DFT results

| crystal | symmetry | method | electronic density of states near the Fermi level (within about 0.4 eV) [states/eV per atom] | spin polarization near the Fermi level [%] | maximum spin magnetic moment on a single atom [Bohr magnetons] |
|---|---|---|---|---|---|
| monoclinic YCo4Ni8 | C2/m | MS-B86bl | 0.870 | -58.35 | 1.657 |